Simulation summary

GeCl3(O2CH)⁺ → GeCl3⁺ + O2CH (gas phase) by ωB97M-V//ωB97X-D3(BJ) (remark: not checked against measurements) -> dissociation energy at 0 K 1.86 eV
gas-phase dissociation n-C4H10⁺ → CH3CHCH2CH3 + H⁺, parent molecule: butane by ωB97M-V//ωB97X-D3(BJ) (remark: not checked against measurements) -> dissociation energy at 0 K 7.46 eV
gas-phase dissociation Ag(CO)⁻ (in loosely held pieces) → Ag⁻ + CO by ωB97M-V//ωB97X-D3(BJ) (remark: not checked against measurements) -> dissociation energy at 0 K 0.05 eV
gas-phase dissociation SnMe2Br⁻ → SnMeBr + CH3⁻ by ωB97M-V//ωB97X-D3(BJ) (remark: not checked against measurements) -> dissociation energy at 0 K 3.71 eV
VCl3I⁻(g) → VCl3(g) + I⁻(g) by ωB97M-V//ωB97X-D3(BJ) (remark: not checked against measurements; unsure, as CCSD(T) disagrees) -> dissociation energy at 0 K 2.76 eV
gas-phase Ru-atom loss from the Ru(NH3)⁺ cation to form NH3⁺ by ωB97M-V//ωB97X-D3(BJ) (remark: not checked against measurements; an atom's spin-orbit lowering may be too small) -> dissociation energy at 0 K 5.12 eV
SiH(CF3)⁻(g) → Si(CF3)(g) + H⁻(g) by ωB97M-V//ωB97X-D3(BJ) (remark: not checked against measurements) -> dissociation energy at 0 K 4.19 eV
gas-phase dissociation Ta(NtBu)F2⁻ → Ta(NtBu)F⁻ + F by ωB97M-V//ωB97X-D3(BJ) (remark: not checked against measurements) -> dissociation energy at 0 K 6.68 eV